{"compound": "siloxane-reconstructed bare α-quartz SiO2(0001) after addition of HF at 0.7 nm⁻²", "system": "recoil ejection of SiF from the surface, kick along the outward normal to the group SiF as a whole, which has 3 Si-O bonds to the surface and whose Si lies 1.52 Å below the highest atom, 1.44 nm² cell at 0 K, one trajectory after a recoil of 23.94 eV", "method": "r2SCAN molecular dynamics", "vertical displacement of SiF at 58.77 fs [Å]": 3.51, "vertical displacement of SiF at 71.03 fs [Å]": 4.01, "vertical displacement of SiF at 84.41 fs [Å]": 4.53}